Simulation summary

Al2O3 (#148) was studied in r²SCAN, where its shear modulus G equals 130 GPa and its Young's modulus (Y) equals 329 GPa. Experiment gives Al2O3 (phase not stated) a shear modulus of 155 GPa (300 K) and a Young's modulus of 379 GPa (fiber).

CaMo2O4 (#227) (double counting: following, bands: r2scan, kelvin: 600) was studied in r2SCAN+DMFT at 600 K, paramagnetic, where its PM-phase electronic gap within DMFT equals 1.33 eV, its largest dynamically screened local magnetic moment along a single axis in the paramagnetic phase (DMFT) equals 2.70 μ_B and its maximum instantaneous local moment along a single axis (DMFT) equals 2.87 μ_B.

Within HSE, Ga4V2O9 (P-3c1) is found to have a ΔH_f of -2.19 eV per atom.

Within r2SCAN+DMFT at 600 K, YTa3N6 (#206) (double counting: following, bands: r2scan, kelvin: 600) is found to have a spectral weight on magnetic ions normalised to the total at the poorer edge of the DMFT energy gap, assigned 0 if there is no gap or a broad band sets it of 0.00 %.

Within r²SCAN, Mn7AuN2 (#123) is found to have a maximum local moment m_max of 4.23 μ_B, a saturation magnetization of 1.54 T, a spin polarization ratio at the Fermi energy (absolute value) of 19 % and an E(lowest non-FM order) − E(FM) of -129 meV per magnetic atom.

Within r²SCAN, In2AlP3 (#119) is found to have an atomic volume of 23.9 Å³ per atom.

Y6Ni2Rh (#71) was studied in PBEsol+DMFT at 600 K with a fixed double counting, paramagnetic, where its charge gap of the paramagnetic DMFT solution equals 0.0 eV, its DMFT quasiparticle mass enhancement m*/m_b equals 1.04, its DMFT Sommerfeld coefficient C_el/T per formula unit equals 20.2 mJ/(mol K²), its maximum instantaneous local moment along a single axis (DMFT) equals 1.21 μ_B and its largest dynamically screened local magnetic moment along a single axis in the paramagnetic phase (DMFT) equals 0.06 μ_B.

Within r²SCAN, LiAg4F7 (P1) is found to have a ΔH_f of -1.58 eV per atom.